Calculated properties

At the DFT (PBE) level, TiSiN₂O (Cc) shows an average distance d_avg from Ti to the 5 nearest atoms of 2.140 Å.